Computed values

the reaction TiBr4* + SiH3* → TiBr3* + SiH3Br* on Si-terminated C49-TiSi2(021) (axes a < c < b) | harmonic transition-state theory on RPBE//rev-vdW-DF2 (remark: the barrier may be too low, as DFT didn't follow the whole path; a lower minimum lies just before the saddle; DFT didn't follow the whole path) | log10 of the forward rate constant in s⁻¹ (200 °C, per site at unit coverages): 0.4 | log10 of the forward rate constant in s⁻¹ (300 °C, per site at unit coverages): 2.5 | log10 of the forward rate constant in s⁻¹ (400 °C, per site at unit coverages): 3.9
Rh(PF3)2* → Rh(PF3)* + PF3* on Si-terminated RhSi(011) (MnP type, lattice parameters b < a < c) | harmonic transition-state theory on optB88-vdW//rev-vdW-DF2 (remark: the same calculation in rev-vdW-DF2 missed its lab check on barriers) | log10 of the forward rate constant in s⁻¹ (200 °C): -1.6 | log10 of the forward rate constant in s⁻¹ (300 °C): 0.9 | log10 of the forward rate constant in s⁻¹ (400 °C): 2.7 | log10 of the backward rate constant in s⁻¹ (300 °C, per site at unit coverages): 5.5
dissociation of adsorbed CHCCHC into 2 adsorbed CHC on Ru(0001) | harmonic transition-state theory on optB88-vdW//rev-vdW-DF2 (remark: the same calculation in rev-vdW-DF2 missed its lab check on barriers) | log10 of the forward rate constant in s⁻¹ (200 °C): 0.3 | log10 of the forward rate constant in s⁻¹ (300 °C): 2.7 | log10 of the forward rate constant in s⁻¹ (400 °C): 4.3 | log10 of the backward rate constant in s⁻¹ (300 °C, per site at unit coverages): 2.0
the reaction Ir(acac)(CO)2* → Ir(acac)(CO)* + CO* on Ir(111) precovered with 5.0 O per nm², 1.61 nm² cell, acac: acetylacetonate | harmonic transition-state theory on RPBE//rev-vdW-DF2 (remark: may be too fast, as any rise to the separated fragments isn't counted) | log10 of the forward rate constant in s⁻¹ (200 °C): 8.6 | log10 of the forward rate constant in s⁻¹ (300 °C): 9.4 | log10 of the forward rate constant in s⁻¹ (400 °C): 9.9 | log10 of the reaction probability per collision from the gas (300 °C, if the layer doesn't block it): -7.0
the reaction HCOOH* → CHOH* + O* on Mo(110) precovered with 5.3 Cl per nm², 1.12 nm² cell | harmonic transition-state theory on r²SCAN+rVV10//rev-vdW-DF2 (remark: the same calculation in rev-vdW-DF2 missed its lab check on clean surfaces' barriers; the layer rearranges into a higher form than its reference, and a lower one may exist; the barrier may be too high, as the path starts above the reactants' lowest state) | log10 of the forward rate constant in s⁻¹ (200 °C): 9.2 | log10 of the forward rate constant in s⁻¹ (300 °C): 9.9 | log10 of the forward rate constant in s⁻¹ (400 °C): 10.4
OCHCHCO(a) → OCCHCO(a) + H(a) on the Co(0001) facet | harmonic transition-state theory on optB88-vdW//rev-vdW-DF2 (remark: the same calculation in rev-vdW-DF2 missed its lab check on barriers) | log10 of the forward rate constant in s⁻¹ (200 °C): 10.8 | log10 of the forward rate constant in s⁻¹ (300 °C): 11.2 | log10 of the forward rate constant in s⁻¹ (400 °C): 11.5 | log10 of the backward rate constant in s⁻¹ (300 °C, per site at unit coverages): 8.4 | log10 of the reaction probability per collision from the gas (300 °C): 0.0
reaction Ta(N(CH3)2)2N* → Ta(N(CH3)2)2* + N* on N-terminated ε-TaN(10-11) | harmonic transition-state theory on r²SCAN+rVV10//rev-vdW-DF2 (remark: the same calculation in rev-vdW-DF2 missed its lab check on barriers; the saddle has no imaginary mode on a rigid slab) | log10 of the forward rate constant in s⁻¹ (200 °C): -5.5 | log10 of the forward rate constant in s⁻¹ (300 °C): -2.2 | log10 of the forward rate constant in s⁻¹ (400 °C): 0.1 | log10 of the backward rate constant in s⁻¹ (300 °C, per site at unit coverages): 9.2
the reaction Ir(PF3)* → Ir* + PF3* on Al/Ir-terminated IrAl(110) | harmonic transition-state theory on RPBE//rev-vdW-DF2 (remark: no saddle, as the path falls straight to the products) | log10 of the forward rate constant in s⁻¹ (200 °C): -0.8 | log10 of the forward rate constant in s⁻¹ (300 °C): 1.5 | log10 of the forward rate constant in s⁻¹ (400 °C): 3.1 | log10 of the backward rate constant in s⁻¹ (300 °C, per site at unit coverages): 2.8
Al(CH3CH(CH2)CH3)I* decomposition to Al(CH3CH(CH2)CH3)* + I* on the aluminum-terminated (110) surface of Al3Ti | harmonic transition-state theory on optB88-vdW//rev-vdW-DF2 (remark: the same calculation in rev-vdW-DF2 missed its lab check on barriers) | log10 of the forward rate constant in s⁻¹ (200 °C): 11.1 | log10 of the forward rate constant in s⁻¹ (300 °C): 11.3 | log10 of the forward rate constant in s⁻¹ (400 °C): 11.4 | log10 of the backward rate constant in s⁻¹ (300 °C, per site at unit coverages): 12.4
the reaction SiH2I2* → SiHI2* + H* on Ni-terminated δ-Ni2Si(100) (axes b < a < c) | harmonic transition-state theory on rev-vdW-DF2 (remark: this method missed its lab check on barriers; an adsorbate has partly split; it probably has a faster way to split) | log10 of the forward rate constant in s⁻¹ (200 °C): 11.4 | log10 of the forward rate constant in s⁻¹ (300 °C): 11.6 | log10 of the forward rate constant in s⁻¹ (400 °C): 11.8
splitting of CH2NC* into co-products CH2* and CN* on the (111) face of copper | harmonic transition-state theory on optB88-vdW//rev-vdW-DF2 (remark: the same calculation in rev-vdW-DF2 missed its lab check on barriers) | log10 of the forward rate constant in s⁻¹ (200 °C): 0.8 | log10 of the forward rate constant in s⁻¹ (300 °C): 2.9 | log10 of the forward rate constant in s⁻¹ (400 °C): 4.4 | log10 of the backward rate constant in s⁻¹ (300 °C, per site at unit coverages): 4.1
reaction Cu(dmap)2* → Cu(CH3N(CH3)CH2CH(CH2)O)(dmap)* + H* on Al-terminated θ-CuAl2(001) precovered with 1.6 dmap per nm², 1.83 nm² cell, dmap: 1-dimethylamino-2-propoxide | harmonic transition-state theory on RPBE//rev-vdW-DF2 (remark: the layer rearranges into a higher form than its reference, and a lower one may exist; the surface itself rearranges; a lower path, on which other bonds change too, may exist; may be too fast, as any rise to the separated fragments isn't counted) | log10 of the forward rate constant in s⁻¹ (200 °C): -20.5 | log10 of the forward rate constant in s⁻¹ (300 °C): -14.6 | log10 of the forward rate constant in s⁻¹ (400 °C): -10.5
C–H bond scission in C5H6* to give C5H5* and H* on Ni(111) | harmonic transition-state theory on rev-vdW-DF2 (remark: this method missed its lab check on barriers) | log10 of the forward rate constant in s⁻¹ (200 °C): 11.5 | log10 of the forward rate constant in s⁻¹ (300 °C): 11.8 | log10 of the forward rate constant in s⁻¹ (400 °C): 12.1 | log10 of the backward rate constant in s⁻¹ (300 °C, per site at unit coverages): 5.1 | log10 of the reaction probability per collision from the gas (300 °C): 0.0
elementary step SiHBr2* + * → SiBr2* + H* on Mo3Si(110) with Si termination | harmonic transition-state theory on RPBE//rev-vdW-DF2 | log10 of the forward rate constant in s⁻¹ (200 °C): 11.5 | log10 of the forward rate constant in s⁻¹ (300 °C): 11.8 | log10 of the forward rate constant in s⁻¹ (400 °C): 12.0 | log10 of the backward rate constant in s⁻¹ (300 °C, per site at unit coverages): 13.0
breakup of surface-bound CH3C into adsorbed CH3 and a C adatom on the Si-terminated (011) face of PtSi (unit cell edges b < a < c) | harmonic transition-state theory on optB88-vdW//rev-vdW-DF2 (remark: the same calculation in rev-vdW-DF2 missed its lab check on barriers; the surface itself rearranges) | log10 of the forward rate constant in s⁻¹ (200 °C): -15.4 | log10 of the forward rate constant in s⁻¹ (300 °C): -10.3 | log10 of the forward rate constant in s⁻¹ (400 °C): -6.7
reaction TaCp(CO)4* → TaCp(CO)3* + CO* on Si-terminated TaSi2(10-12) | harmonic transition-state theory on rev-vdW-DF2 (remark: this method missed its lab check on barriers; the surface itself rearranges; no saddle, and the path may rise further) | log10 of the forward rate constant in s⁻¹ (200 °C): 9.6 | log10 of the forward rate constant in s⁻¹ (300 °C): 10.0 | log10 of the forward rate constant in s⁻¹ (400 °C): 10.2 | log10 of the backward rate constant in s⁻¹ (300 °C, per site at unit coverages): -5.4
reaction Sc(Me-amd)2* → Sc(Me-amd)* + Me-amd* on Al/Sc-terminated Al3Sc(111), Me-amd: N,N'-dimethylacetamidinate | harmonic transition-state theory on r²SCAN+rVV10//rev-vdW-DF2 (remark: the same calculation in rev-vdW-DF2 missed its lab check on barriers) | log10 of the forward rate constant in s⁻¹ (200 °C): 0.0 | log10 of the forward rate constant in s⁻¹ (300 °C): 2.1 | log10 of the forward rate constant in s⁻¹ (400 °C): 3.5 | log10 of the backward rate constant in s⁻¹ (300 °C, per site at unit coverages): 7.5
cleavage of one Al–Cl bond in adsorbed Al(CH3CH(CH2)CH3)Cl2 to give adsorbed Al(CH3CH(CH2)CH3)Cl and Cl on Al-terminated RuAl(100) | harmonic transition-state theory on RPBE//rev-vdW-DF2 | log10 of the forward rate constant in s⁻¹ (200 °C): 9.1 | log10 of the forward rate constant in s⁻¹ (300 °C): 9.8 | log10 of the forward rate constant in s⁻¹ (400 °C): 10.3 | log10 of the backward rate constant in s⁻¹ (300 °C, per site at unit coverages): 11.6 | log10 of the reaction probability per collision from the gas (300 °C): 0.0
splitting of Rh(CH3)(PF3)2* into co-products Rh(PF3)2* and CH3* on the (111) face of rhodium | harmonic transition-state theory on RPBE//rev-vdW-DF2 (remark: DFT didn't follow the whole path) | log10 of the forward rate constant in s⁻¹ (200 °C): 9.4 | log10 of the forward rate constant in s⁻¹ (300 °C): 9.9 | log10 of the forward rate constant in s⁻¹ (400 °C): 10.3 | log10 of the backward rate constant in s⁻¹ (300 °C, per site at unit coverages): 8.9
the reaction MoCl5* + H* → MoCl4* + HCl* on Mo/N-terminated β-Mo2N(001) | harmonic transition-state theory on optB88-vdW//rev-vdW-DF2 (remark: the same calculation in rev-vdW-DF2 missed its lab check on barriers; only an estimate, as no saddle converged; further bonds break past the saddle) | log10 of the forward rate constant in s⁻¹ (200 °C, per site at unit coverages): -3.6 | log10 of the forward rate constant in s⁻¹ (300 °C, per site at unit coverages): -0.4 | log10 of the forward rate constant in s⁻¹ (400 °C, per site at unit coverages): 1.9 | log10 of the backward rate constant in s⁻¹ (300 °C, per site at unit coverages): 5.9
CH3C(CH)OH_ads → CH3C(C)OH_ads + H_ads step on the Ru/Si-terminated surface of CsCl-type RuSi(110) | harmonic transition-state theory on RPBE//rev-vdW-DF2 | log10 of the forward rate constant in s⁻¹ (200 °C): 11.1 | log10 of the forward rate constant in s⁻¹ (300 °C): 11.5 | log10 of the forward rate constant in s⁻¹ (400 °C): 11.7 | log10 of the backward rate constant in s⁻¹ (300 °C, per site at unit coverages): 9.2
decomposition of chemisorbed or physisorbed SiH2Cl to surface-bound SiHCl and H on Ni/Si-terminated NiSi(111) | harmonic transition-state theory on rev-vdW-DF2 (remark: this method missed its lab check on barriers) | log10 of the forward rate constant in s⁻¹ (200 °C): 8.2 | log10 of the forward rate constant in s⁻¹ (300 °C): 8.9 | log10 of the forward rate constant in s⁻¹ (400 °C): 9.5 | log10 of the backward rate constant in s⁻¹ (300 °C, per site at unit coverages): 4.9
elementary step TaBr3* + * → TaBr2* + Br* on Al3Ta(110) with Al termination | harmonic transition-state theory on r²SCAN+rVV10//rev-vdW-DF2 (remark: the same calculation in rev-vdW-DF2 missed its lab check on barriers) | log10 of the forward rate constant in s⁻¹ (200 °C): 9.1 | log10 of the forward rate constant in s⁻¹ (300 °C): 9.7 | log10 of the forward rate constant in s⁻¹ (400 °C): 10.1 | log10 of the backward rate constant in s⁻¹ (300 °C, per site at unit coverages): 9.0
decomposition of chemisorbed or physisorbed C2H6 to surface-bound C2H5 and H on Al/Rh-terminated RhAl(110) | harmonic transition-state theory on RPBE//rev-vdW-DF2 (remark: the reactant is unbound in this method, so this means little) | log10 of the forward rate constant in s⁻¹ (200 °C): 2.2 | log10 of the forward rate constant in s⁻¹ (300 °C): 3.9 | log10 of the forward rate constant in s⁻¹ (400 °C): 5.1
SiClCH3* → CH3* + SiCl* on Si-terminated IrSi(011) (lattice parameters b < a < c) | harmonic transition-state theory on r²SCAN+rVV10//rev-vdW-DF2 (remark: the same calculation in rev-vdW-DF2 missed its lab check on barriers) | log10 of the forward rate constant in s⁻¹ (200 °C): 3.0 | log10 of the forward rate constant in s⁻¹ (300 °C): 4.7 | log10 of the forward rate constant in s⁻¹ (400 °C): 5.9 | log10 of the backward rate constant in s⁻¹ (300 °C, per site at unit coverages): 5.3
CH3CH2CH2CH3* dissociation to CH3CH2CH2CH2* and H* on Mo/Si-terminated t-MoSi2(110) | harmonic transition-state theory on r²SCAN+rVV10//rev-vdW-DF2 (remark: the same calculation in rev-vdW-DF2 missed its lab check on barriers) | log10 of the forward rate constant in s⁻¹ (200 °C): 1.7 | log10 of the forward rate constant in s⁻¹ (300 °C): 3.6 | log10 of the forward rate constant in s⁻¹ (400 °C): 4.9 | log10 of the backward rate constant in s⁻¹ (300 °C, per site at unit coverages): 6.4 | log10 of the reaction probability per collision from the gas (300 °C): -7.4
the reaction CH3CH(CH)NCH* → CH3CHCH* + HCN* on Al/Co-terminated CoAl(110) | harmonic transition-state theory on rev-vdW-DF2 (remark: this method missed its lab check on barriers) | log10 of the forward rate constant in s⁻¹ (200 °C): 8.6 | log10 of the forward rate constant in s⁻¹ (300 °C): 9.5 | log10 of the forward rate constant in s⁻¹ (400 °C): 10.1 | log10 of the backward rate constant in s⁻¹ (300 °C, per site at unit coverages): 1.3
decomposition of chemisorbed or physisorbed NHNH to surface-bound NHN and H on N/Ti-terminated TiN(100) | harmonic transition-state theory on RPBE//rev-vdW-DF2 | log10 of the forward rate constant in s⁻¹ (200 °C): -2.6 | log10 of the forward rate constant in s⁻¹ (300 °C): 0.1 | log10 of the forward rate constant in s⁻¹ (400 °C): 2.0 | log10 of the backward rate constant in s⁻¹ (300 °C, per site at unit coverages): 6.3 | log10 of the reaction probability per collision from the gas (300 °C): -6.0
the reaction Mo(CO)* → Mo* + CO* on Si-terminated Mo5Si3(110) | harmonic transition-state theory on rev-vdW-DF2 (remark: this method missed its lab check on barriers) | log10 of the forward rate constant in s⁻¹ (200 °C): -2.1 | log10 of the forward rate constant in s⁻¹ (300 °C): 0.7 | log10 of the forward rate constant in s⁻¹ (400 °C): 2.6 | log10 of the backward rate constant in s⁻¹ (300 °C, per site at unit coverages): 7.1
elementary step CH2* + O* → CH* + OH* on Pt(111) | harmonic transition-state theory on r²SCAN+rVV10//rev-vdW-DF2 (remark: the same calculation in rev-vdW-DF2 missed its lab check on barriers) | log10 of the forward rate constant in s⁻¹ (200 °C, per site at unit coverages): -1.3 | log10 of the forward rate constant in s⁻¹ (300 °C, per site at unit coverages): 1.2 | log10 of the forward rate constant in s⁻¹ (400 °C, per site at unit coverages): 3.0 | log10 of the backward rate constant in s⁻¹ (300 °C, per site at unit coverages): -4.3
the reaction Al(CH3CH(CH2)CH3)2F* → Al(CH3CH(CH2)CH3)F* + CH3CH(CH2)CH3* on Al-terminated γ-TiAl(110) | harmonic transition-state theory on r²SCAN+rVV10//rev-vdW-DF2 (remark: the same calculation in rev-vdW-DF2 missed its lab check on barriers; the slab's lower magnetic state isn't used) | log10 of the forward rate constant in s⁻¹ (200 °C): 11.0 | log10 of the forward rate constant in s⁻¹ (300 °C): 11.3 | log10 of the forward rate constant in s⁻¹ (400 °C): 11.5 | log10 of the backward rate constant in s⁻¹ (300 °C, per site at unit coverages): 11.1 | log10 of the reaction probability per collision from the gas (300 °C): 0.0